DFT results

With PBEsol, we obtain for amorphous W45Si30C25 (melt-quenched) (remark: some light atoms bonded to each other; not fully relaxed; a learned potential made the glass) a typical nearest-neighbor distance rNN among C atoms of 2.77 angstrom, a typical nearest-neighbour distance from C to Si of 2.19 angstrom, a typical nearest-neighbour distance from C to W of 2.07 angstrom, a typical nearest-neighbor distance rNN among Si atoms of 2.49 angstrom, a typical nearest-neighbour distance from Si to W of 2.51 angstrom and a typical nearest-neighbor distance rNN among W atoms of 2.77 angstrom.

Calculations on the bound vacancy–chlorine pair in titanium (No. 194) (Cl adjacent to 5 Ti) with r²SCAN yield a q_Bader(Cl) of -1.12 e and a volume of the Cl atom's Bader basin of 19.3 Å^3.

With HSE06, we obtain for Hg on Si's site in 4H-SiC (P63mc) (4H polytype, charge +1, spin 3/2, on the hexagonal site of Si, about C3v symmetry, nucleus: Si with 4 C at 1.86 to 1.89 Å, 1.86 Å from the atom with the most spin, mean of 6 alike) (remark: the isotropic part lacks core polarization) a ²⁹Si principal hyperfine coupling constant (smallest in magnitude) of 6.76 MHz, a ²⁹Si hyperfine parameter A2 (principal values ordered by magnitude) of 7.72 MHz and a largest-magnitude principal value of the ²⁹Si hyperfine tensor of 7.89 MHz.

With DD-PBE0 on HSE06 geometries, we obtain for the F_{O}-V_{Hf} complex in hafnon (hafnium silicate) (charge 0, spin 1/2, about C1 symmetry, nucleus: Hf with 8 O at 2.11 to 2.27 Å, 4.17 Å from the atom with the most spin) (remark: this charge is never the stable one; the isotropic part lacks core polarization) a ¹⁷⁷Hf Fermi contact hyperfine interaction of -1.30 MHz and a ¹⁷⁷Hf anisotropic hyperfine parameter b (A∥ = a + 2b) of 0.13 MHz.

With r2SCAN on HSE06 geometries, we obtain for a vanadium substitutional on aluminum in alpha-alumina (charge -1, spin 3/2, about C3 symmetry, nucleus: O with 3 Al at 1.81 to 1.96 Å and 1 V at 2.08 Å, 2.08 Å from the atom with the most spin, mean of 3 alike) (remark: in a test radical the isotropic part was over 25% off the all-electron value) an isotropic ¹⁷O hyperfine constant A_iso of -0.85 MHz and an anisotropic ¹⁷O hyperfine coupling constant b (A∥ = a + 2b) of 0.54 MHz.

With r²SCAN, we obtain for anatase-phase TiO2 (space group I41/amd) with 1.56% of the Ti atoms replaced by Zr (4.6×10²⁰ cm⁻³) (periodic neutral impurities, r2SCAN lattice of the undoped host, spin-orbit coupling neglected) (remark: the same calculation in HSE06 missed its lab check) a calculated doping-induced band gap change between the host-like band edges of 0.016 eV.

With ωB97X-D3(BJ), we obtain for an intermediate complex in the ligand exchange RhF6 + SiCl4 → RhClF5 + SiCl3F in the gas phase (multiplicity 4, sole reacting bonds old Rh-F and new Si-F) a length of the Rh–F bond that is cleaved in the reaction of 2.17 angstrom, a Mayer bond index of the Rh-F bond that the reaction cleaves of 0.21, a length of the Si–Cl bond that is cleaved in the reaction of 5.84 angstrom, a Mayer bond index of the Si-Cl bond that the reaction cleaves of 0.00, a Rh–Cl distance (bond formed in the reaction) of 4.09 angstrom and a MBO(Rh–Cl) for the bond formed during the reaction of 0.00.

With r2SCAN+rVV10, we obtain for a polar Pca2_1 HfO2(001) slab between the Ti faces of two TiN(111) electrodes shorted together (10 cation planes thick, rock-salt TiN strained to fit the film, abrupt single-domain model, polarization counted from cubic fluorite, at the interface that the polarization points toward) (remark: not checked against measurements) an O(film)–Ti(electrode) contacts per unit interface area of 12.7 per nm², a smallest interatomic separation between film-side O and electrode-side Ti of 1.98 angstrom, a ⟨d⟩ of O(film)–Ti(electrode) contacts of 2.12 angstrom, a Hf(film)–Ti(electrode) contacts per unit interface area of 28.0 per nm², a smallest interatomic separation between film-side Hf and electrode-side Ti of 2.84 angstrom and a ⟨d⟩ of Hf(film)–Ti(electrode) contacts of 3.30 angstrom.

Calculations on F dopant at the coincidence-matched Ru(0001)–Ti(0001) heterointerface (lowest-energy site, 1 solute atom per 1.01 nm², 16:13 coincidence of surface unit cells, 13.9° in-plane rotation, Ti strained by 2.2% and 2.2%) with r²SCAN (remark: an idealized interface, with no sites tried inside the Ti; a lower structure may exist; a lower, rearranged form isn't counted) yield a minimum F-Ti distance from the solute of 2.00 angstrom, a Hirshfeld magnetic moment of the F solute of 0.00 Bohr magnetons and a volume of the Voronoi polyhedron around the F solute of 12.1 Å^3.

Calculations on a Zn atom (bonded to 4 O; 2.96 Å from the defect) at an O vacancy (charge 0; the missing O was bonded to 3 Zn; nearest metals Zn at 1.6 Å, Zn at 1.7 Å, Zn at 2.1 Å, Zn at 3.0 Å and Zn at 3.0 Å) in In-Ga-Zn oxide (amorphous, 1:1:4 metal atomic ratio) with HSE06 on r2SCAN geometries (remark: such values missed their lab check; a learned potential made the glass) yield a zinc-67 quadrupolar coupling C_Q of 14.3 MHz.

With r²SCAN, we obtain for the N_{Ge}-Sn_{Ge} complex in diamond-cubic germanium (at the experimental lattice parameters, charge state +1, C_3v symmetry) an average distance between the defect N and its 3 neighbouring Ge atoms in a supercell of 64 lattice sites sampled at a single k-point of 2.109 angstrom and a net integrated spin magnetization of 0 Bohr magnetons.

With RPBE//rev-vdW-DF2, we obtain for Ir(100) bearing an acac adlayer (1.86 nm² cell, acac: acetylacetonate) (remark: not checked against measurements) a Ē_f per adsorbate (θ = 4.3 nm⁻², zero of energy: CH4(g), H2O(g), H2(g)) of 7.43 eV.

Calculations on an O atom (bonded to 3 In and 1 Ga; 2.78 Å from the defect) at an O vacancy (charge 0; the missing O was bonded to 1 In and 2 Ga; nearest metals Ga at 1.5 Å, In at 2.1 Å, Ga at 2.1 Å, In at 3.0 Å and In at 3.5 Å) in amorphous In-Ga mixed oxide with a molar In-to-Ga ratio of 2:1 with r²SCAN (remark: such values missed their lab check; a learned potential made the glass) yield a ¹⁷O C_Q of 2.24 MHz and an electric field gradient asymmetry parameter of 0.67.

With RPBE//r2SCAN+rVV10, we obtain for diamond(100)-(2×1), with one H on each dimer atom, after replacing 7.9 H per nm² by Cl (1.01 nm² surface cell) (remark: r2SCAN+rVV10 missed its lab check on level shifts) a vacuum level shift relative to the unmodified surface, referenced to the electrostatic potential deep in the slab of 2.13 eV.

With r2SCAN on HSE06 geometries, we obtain for the Mg_{B}-O_{N} complex in hexagonal boron nitride (at the measured lattice, charge -1, spin 1/2, about Cs symmetry, nucleus: N with 3 B at 1.44 to 1.51 Å and 1 Mg at 2.29 Å, 1.51 Å from the atom with the most spin) (remark: in a test radical the isotropic part was over 25% off the all-electron value) a ¹⁴N isotropic hyperfine coupling constant of 21.0 MHz and an axial part b of the ¹⁴N hyperfine interaction (A∥ = a_iso + 2b) of 2.02 MHz.

With r2SCAN+rVV10, we obtain for GaN(10-10) terminated by one OH per top Ga and one H per top N, after OH→F substitution of 6.1 per nm² (0.99 nm² surface cell) a vacuum level shift relative to the unmodified surface, referenced to the electrostatic potential deep in the slab of 1.53 eV.

With r2SCAN+rVV10, we obtain for the band of the O-H stretch of weakly hydrogen-bonded OH bonded to Si and Zn (one mode per cell) at the reacting site before the step Zn-O-H* + HfCl4 → Zn-O-HfCl3* + HCl (earlier: ZnMe2 binds at O-H and loses Me as CH4, then H2O replaces the grafted group's Me with OH, releasing CH4) on SiO2(101) (α-cristobalite, 4.9 single silanols/nm²) (cell area 1.6 nm²) (remark: such values missed their lab check in r2SCAN+rVV10) a harmonic wavenumber of 3673 cm-1 and a harmonic vibrational frequency upon H-to-D isotopic substitution of 2676 cm-1.

With rev-vdW-DF2//r2SCAN+rVV10, we obtain for initially bare Mo(211), after adsorbing 6.2 N per nm² (0.97 nm² cell) (remark: r2SCAN+rVV10 missed its lab check on level shifts; r2SCAN+rVV10's magnetism here may be an artefact) a φ of 4.79 eV and a modification-induced work function change, ΔΦ of 0.43 eV.

Calculations on an O atom (bonded to 3 Ga; 2.64 Å from the defect) at an O vacancy (charge +2; the missing O was bonded to 2 Ga; nearest metals Ga at 2.2 Å, Ga at 2.7 Å, Ga at 2.9 Å, In at 3.4 Å and In at 3.5 Å) in amorphous In-Ga mixed oxide with a molar In-to-Ga ratio of 1:2 with r²SCAN (remark: such values missed their lab check; a learned potential made the glass) yield a ¹⁷O C_Q of 5.06 MHz and an electric field gradient asymmetry parameter of 0.53.

With HSE06 on r2SCAN geometries, we obtain for an O atom (bonded to 2 In and 1 Zn; 3.67 Å from the defect) at an O vacancy holding two H (charge +2; as one H on metal and a hydroxyl; the missing O was bonded to 1 In, 2 Ga and 1 Zn; nearest metals Ga at 1.8 Å, Ga at 2.3 Å, In at 2.4 Å, Zn at 2.8 Å and Ga at 3.4 Å) in In-Ga-Zn oxide (amorphous, 2:3:1 metal atomic ratio) (remark: such values missed their lab check; a learned potential made the glass) a ¹⁷O C_Q of 7.34 MHz.

Calculations on an O atom (neighbours Zn at 1.95 Å (which has 4 O), Zn at 1.96 Å (4 O), In at 2.10 Å (3 O), In at 2.51 Å (5 O); 2.86 Å from the defect) at an O vacancy (charge 0; the missing O was bonded to 1 In and 2 Zn; nearest metals In at 1.2 Å, Zn at 1.8 Å, Zn at 1.8 Å, In at 3.4 Å and Zn at 3.5 Å) in amorphous In-Zn mixed oxide with a molar In-to-Zn ratio of 1:1 with r²SCAN (remark: not checked against measurements; a learned potential made the glass; with the core hole its sign may differ) yield an initial-state O 1s core-level binding energy shift relative to the O average in the defect-free film of 0.13 eV and an O 1s BE shift (initial state only, same atom, defective minus pristine) of 0.49 eV.

Calculations on Mg on Si's site in zinc-blende GeSi (F-43m) (ordered model, neutral, 2 unpaired electrons, 1e20 defects/cm³) with HSE06 (partly with r2SCAN force constants) + T-matrix and Boltzmann transport (remark: the same calculation in r2SCAN missed its lab check; leaves out scattering by the defect's spin or reorientation; the change in the bonds probably reaches beyond the atoms calculated; rough, as its electronic state depends on the k-points; the real, disordered material conducts heat much less well) yield a mode-averaged phonon scattering rate at 0.5 THz due solely to defect-induced mass disorder of 2.5e-05 ns⁻¹, a mode-averaged phonon scattering rate at 1 THz due solely to defect-induced mass disorder of 0.00043 ns⁻¹, a mode-averaged phonon scattering rate at 1.5 THz due solely to defect-induced mass disorder of 0.0024 ns⁻¹, a mode-averaged phonon scattering rate at 2 THz due solely to defect-induced mass disorder of 0.0097 ns⁻¹, a mode-averaged phonon scattering rate at 3 THz due solely to defect-induced mass disorder of 0.12 ns⁻¹ and a mode-averaged phonon scattering rate at 4 THz due solely to defect-induced mass disorder of 0.15 ns⁻¹.

Calculations on the reaction 5 Ta(N(CH3)2)5(g) + 6 NH3(g) → Ta5N6(s) + 25 HCN(g) + 43/2 H2(g) + 25 CH4(g) with optB88-vdW//rev-vdW-DF2 (remark: this method missed its lab check, putting depositions too far uphill) yield a ΔE_rxn (electronic) of 27.62 eV, a Gibbs reaction energy at 200 °C, all gases at 1 bar each of -21.66 eV, a Gibbs reaction energy at 300 °C, all gases at 1 bar each of -30.20 eV and a Gibbs reaction energy at 400 °C, all gases at 1 bar each of -38.74 eV.

With r2SCAN+rVV10, we obtain for a neutral Al atom on Ge's site in Cl/Ge(110) (1.36 nm² surface cell) (remark: includes the strain of a crowded layer) a mean Al–host bond length with Al in the top atomic layer of 2.50 angstrom, a mean Al–host bond length with Al one atomic layer below the topmost layer of 2.46 angstrom, a mean distance from Al in the third atomic layer to its bonded host neighbours of 2.46 angstrom, a mean host–Al bond length, layer 4 of 2.46 angstrom and a mean Al-host bond distance (Al in the 6th atomic layer) of 2.45 angstrom.